Computed values

Hf3Zr2N5 in Cm, neutral Zr vacancy (site 1 of 2), 30-atom cell, from the pure elements by optB86b-vdW (remark: doubtful: it includes the strain energy of another functional's geometry) → formation enthalpy 3.4 eV
MoAl in Fd-3m, (110) surface, 8.7 Å film by r2SCAN+D3(BJ)-ATM → specific surface energy 2.5 J/m²
orthorhombic MoTa3(100) surface in Pmma, 11.5 Å thick film by WC → theoretical band gap 0.0 eV
In5Ga3P8 in Cm, Te substituting for P (site 5 of 8), 1 in 24 by r2SCAN (remark: doubtful) → substitution energy E_sub 1.1 eV
trigonal Al3GaP2As2(11-20) surface in P3m1, 5.9 Å thick film by PBEsol → specific surface energy 0.8 J/m²
Al2Ge2O7 in P21/m, neutral Al-on-Ge antisite (site 1 of 2), 44-atom cell by DD-r2SCANH → theoretical energy gap between occupied and unoccupied states 4.205 eV, net spin magnetisation per cell 1 Bohr magnetons, maximum spin magnetic moment on a single atom 0.471 Bohr magnetons
hexagonal Sn3Pt2Sc3 in P-62m by PET-OMat-S (machine-learned potential) → Voigt–Reuss–Hill shear modulus 41.95 GPa, Young's modulus E in the Hill approximation 108.8 GPa, c11 149.4 GPa, c12 58.26 GPa, c13 70.81 GPa, c33 108.0 GPa
tetragonal Bi2AlIn(110) surface in I-42d, 4.6 Å thick film by r2SCAN → mean distance to the closest neighbouring atom 2.768 Å, separation of the film's two opposite outermost atomic planes 3.171 Å, smallest interatomic separation 2.719 Å
monoclinic Si2S3O in C2 by RPA@r2SCAN → formation energy from the elements -1.3 eV per atom
tetragonal Pt3YP in I4mm by MS1 → near-Fermi-level density of states (DOS, window half-width ≈ 0.2 eV) 0.344 states/eV per atom
Pd10Au2InBi3 in Pmmm by PET-OMAD-S (machine-learned potential) → shear sound speed (polycrystalline) 1.641 km/s, θD^el 214.8 K
trigonal TlYGeBr6 in P312 by PET-OMat-S (machine-learned potential) → bulk modulus 13 GPa
MgZn2-type Os2Ce(10-10) surface, 13.8 Å thick film by PBEsol → electron work function 3.2 eV
tetragonal AlAg8(100) surface in I4/mmm, 8.5 Å thick film by r2SCAN → specific surface energy 1.1 J/m²
triclinic ZnCs2P2Se6 in P-1, point defect As_Se (site 1 of 6), site fraction 1/24 by r2SCAN (remark: doubtful: it includes the strain energy of another functional's geometry) → substitution energy E_sub 1.8 eV
hexagonal Ni2Mo in P6/mmm by EAM (force field) → c44 27.36 GPa, ν_VRH 0.334, longitudinal wave velocity of the polycrystalline aggregate 4.651 km/s, shear sound speed (polycrystalline) 2.321 km/s, θD^el 328.6 K
hexagonal BiHf4AsP2(11-20) surface in P-6m2, 5.6 Å thick film by HISS → theoretical band gap 0.0 eV
AuLa, film with its surfaces parallel to the (001) planes, thickness ≈ 9 Å, Ag substituted for the outermost Au by TASK → electron work function 2.3 eV
orthorhombic Ga2IrHf5 in Fmmm, point defect Ir_Ga^×, 32-atom supercell, elemental reference states by PBEsol → formation enthalpy -0.6 eV
tetragonal Pt5Ir4(110) surface in I4/mmm, 11.7 Å thick film by HSE12s → near-Fermi-level density of states (DOS, window half-width ≈ 0.2 eV) 1.071 states/eV per atom
rock-salt ScS in Fm-3m by WC → near-Fermi-level density of states (DOS, window half-width ≈ 0.4 eV) 0.542 states/eV per atom
rhombohedral Ni3PtFe4 in R3m by PBEsol (remark: without LO-TO splitting) → highest optical phonon frequency at Γ 327 1/cm
rhombohedral Pb2AlNaO6 in R3, point defect Al_Pb^× (site 2 of 2), 40-atom supercell, elemental reference states by PET-OMat-S+D3(BJ) (machine-learned potential) → formation enthalpy -2.8 eV
tetragonal TiZr2Mg(110) surface in P4/mmm, 4.3 Å thick film by HISS (remark: doubtful: it includes the strain energy of another functional's geometry) → specific surface energy 1.5 J/m²
orthorhombic Rh2Mo(100) surface in Pnma, 4.7 Å thick film by r2SCAN+D3(BJ) → specific surface energy 3.1 J/m²
GeS, neutral Ge vacancy in a sheet, 32-atom cell by r2SCAN → theoretical widest DOS gap near the Fermi level EF 1.203 eV, theoretical energy gap between occupied and unoccupied states 1.203 eV
tetragonal Ga4V2Zr(101) surface in I4/mmm, 12.0 Å thick film by PBEsol → near-Fermi-level density of states (DOS, window half-width ≈ 0.2 eV) 0.701 states/eV per atom
tetragonal CoRhP in P4/nmm, point defect V_Co^×, supercell of 24 atoms by HSE06 → near-Fermi-level density of states (DOS, window half-width ≈ 0.4 eV) 0.497 states/eV per atom
TiSn4S2Se8 in P3m1, As substituting for S (site 2 of 2), 1 in 6 by LDA (remark: doubtful: it includes the strain energy of another functional's geometry) → substitution energy E_sub 1.5 eV
orthorhombic Zn5Hg2Se7 in Imm2 by HSE06 → theoretical widest DOS gap near the Fermi level EF 1.377 eV, theoretical energy gap between occupied and unoccupied states 1.377 eV
orthorhombic AlNiW(010) surface in Cmmm, 14.7 Å thick film by PBEsol → specific surface energy 3.3 J/m²
rhombohedral Cu2NiSr(10-10) surface in R-3m, 7.1 Å thick film by HSE06 → near-Fermi-level density of states (DOS, window half-width ≈ 0.2 eV) 0.401 states/eV per atom